1. FePt2 (space group P-62m, #189): r2SCAN+rVV10 (remark: doubtful: it includes the strain energy of another functional's geometry) formation enthalpy -0.27 eV per atom
2. CaHfSiO5 (space group C2/c): MACE-MPA-0 (machine-learned potential) formation enthalpy -3.39 eV per atom
3. MgPb2SSe2 (space group P3m1): DFT (PBEsol) formation enthalpy -0.77 eV per atom
4. Co4BC (space group Fdd2): DFT (PBEsol) (remark: doubtful: the cell's symmetry or starting geometry may have kept it from a lower structure) formation enthalpy -0.02 eV per atom
5. Mg2HgZnS4 (space group I-42m, #121): MACE-MPA-0 (machine-learned potential) formation enthalpy -0.94 eV per atom
6. Co3Ag2Cu2 (space group R3m, #160): MACE-MPA-0 (machine-learned potential) formation enthalpy 0.25 eV per atom
7. SrRh2 (space group P6_3/mmc, #194): r2SCAN meta-GGA formation enthalpy -0.26 eV per atom
8. LaCu2GaSn (space group P4/nmm): r2SCAN+SOC formation enthalpy -0.51 eV per atom
9. Mg6Rh2Pd (space group P-3m1): WC (remark: doubtful: it includes the strain energy of another functional's geometry) formation enthalpy -0.41 eV per atom
10. WPt12 (space group Im-3, #204): MACE-MPA-0 (machine-learned potential) formation enthalpy -0.11 eV per atom
11. BaAg3In (space group I4mm, #107): HSE06 hybrid DFT (remark: doubtful: it includes the strain energy of another functional's geometry) formation enthalpy -0.23 eV per atom
12. La2Ru2Al (space group C2/c, #15): DFT (PBEsol) formation enthalpy -0.36 eV per atom
13. TiSnTaS6 (space group Cm, #8): rev-vdW-DF2 (remark: doubtful: it includes the strain energy of another functional's geometry) formation enthalpy -1.01 eV per atom
14. spinel Sn3N4 (space group Fd-3m): DFT-LDA (remark: doubtful: it includes the strain energy of another functional's geometry) formation enthalpy -0.13 eV per atom
15. Ti2Pt3Se10 (space group C2/m, #12), sheet, layer number N = 1: rVV10 formation enthalpy -0.51 eV per atom
16. RbKZnSi (space group Amm2, #38): SevenNet-0+D3(BJ) (machine-learned potential) formation enthalpy 0.00 eV per atom
17. Zr3Pt3Al2Ga (space group Amm2, #38): PET-OMAD-S (machine-learned potential) formation enthalpy -1.04 eV per atom
18. Zr3TiN4H4 (space group I4mm): PET-MAD-S 1.6 (machine-learned potential) formation enthalpy -1.05 eV per atom
19. TiSn2TaS8 (space group P2/m), sheet, 1 layer: r2SCAN+D3(BJ) formation enthalpy -0.88 eV per atom
20. Rb3Li2I5 (space group Immm, #71): HSE06 hybrid DFT formation enthalpy -1.56 eV per atom
21. HfZrSe6 (space group P-1, #2): r2SCAN+D3(BJ) formation enthalpy -1.21 eV per atom
22. CeTeCl (space group P4/nmm, #129): DFT-LDA (remark: doubtful: it includes the strain energy of another functional's geometry) formation enthalpy -1.81 eV per atom
23. Al4N3P (space group P3m1, #156): DFT (PBEsol) formation enthalpy -1.04 eV per atom
24. Nb5Mo3 (space group P4/mmm): r2SCAN+D3(BJ)-ATM (remark: doubtful: it includes the strain energy of another functional's geometry) formation enthalpy -0.12 eV per atom